Simulation summary

Calculations on a gallium dangling bond back-bonded to three arsenic atoms near the interface of HfO2 with the (110) surface of GaAs (1.0 Å into the GaAs from interface 2, the lower (110) face of GaAs against HfO2, total charge 0, reaction: Ga• + HCl → Ga-Cl + H) with HISS (remark: one path at one site in one model; the released atom ends up bonded, not free; an end point may not be fully relaxed; not checked against measurements) yield a barrier for the forward reaction of 0.49 eV, an E_a,rev of 1.58 eV and an energy of reaction (final minus initial state) of -1.09 eV. Calculations on a regular O atom near the interface of amorphous Al2O3 on SnO(001) (6.0 Å into the amorphous Al2O3 from interface 1, total charge +1, reaction: O-H → H on another O, sought towards the channel's middle) with HSE06+D3(BJ) (remark: one path at one site in one model; not checked against measurements) yield a barrier for the forward reaction of 0.63 eV.